compound & space group & system & theory & result \\
\hline
CoPt$_{2}$Sn & No. 123 & on the lattice of RhPt2Sn & MVS & electronic density of states near the Fermi level (within about 0.2 eV) 1.012 states/eV per atom; mean Fermi speed 2.295 10⁵ m/s; spin polarisation in the vicinity of the Fermi level -69.78 %; maximum local spin moment 1.918 Bohr magnetons \\
Sn4Te3Se & C2 & - & DFT (r2SCAN) & D$_{calc}$ 6.082 g/cm³; mean nearest-neighbor separation 3.052 Å; a-axis lattice constant 5.911 Å; lattice parameter b 14.68 Å; lattice parameter c 5.894 Å; cell angle beta (conventional cell) 90.81 deg \\
CrAsS4 & C2/m & - & r2SCAN+rVV10 & D$_{calc}$ 3.668 g/cm³; mean nearest-neighbor separation 2.371 Å; a-axis lattice constant 11.61 Å; lattice parameter b 3.386 Å; lattice parameter c 5.963 Å; cell angle beta (conventional cell) 99.77 deg \\
MgCdZnS$_{3}$ & No. 8 & - & PET-OMAD-S (machine-learned potential) & lowest Γ-point phonon frequency excluding acoustic modes (imaginary reported as negative) 62.84 1/cm; κ$_{l}$,avg (300 K) 9.048 W/m·K; directionally averaged lattice thermal conductivity at 300 K without isotope scattering 9.294 W/m·K \\
Cd2SeTe & P-4m2 & -0.75% uniaxial strain along [001] & PBE0 & theoretical band gap E$_{g}$ 1.77 eV \\
BaCdSn2Se4 & C2/m & on the lattice of PbCdSn2Se4 & hybrid DFT (HSE06) & theoretical lowest direct band-gap energy E$_{dir}$ 1.495 eV \\
Cu$_{2}$HgSiS$_{4}$ & No. 121 & - & PET-OMAD-S (machine-learned potential) & cell volume per atom 18.7 Å³ per atom \\
Bi$_{2}$Te$_{2}$O$_{7}$ & No. 12 & -2% uniaxial strain along [100] & DFT (r2SCAN) & cell volume per atom 16.9 Å³ per atom \\
Mn$_{5}$W & No. 12 & - & DFT-PBEsol & lowest Γ-point phonon frequency excluding acoustic modes (imaginary reported as negative) 135.5 1/cm \\
HfScZnGa & No. 119 & on the lattice of HfTiZnGa & hybrid DFT (HSE06) & lowest Γ-point phonon frequency excluding acoustic modes (imaginary reported as negative) 153.7 1/cm \\
NbTiN$_{2}$ & No. 26 & - & DFT (r2SCAN) & cell volume per atom 10.3 Å³ per atom \\
InB3N4 & P-4m2 & - & hybrid DFT (HSE06) & theoretical lowest direct band-gap energy E$_{dir}$ 2.949 eV; hole conductivity effective mass (directional harmonic mean) 0.771 m_e; arithmetic mean of the Voigt and Reuss shear moduli 200.5 GPa; E$_{Hill}$ 493.6 GPa; second-order elastic constant C$_{11}$ 654.0 GPa; second-order elastic constant C$_{12}$ 67.51 GPa \\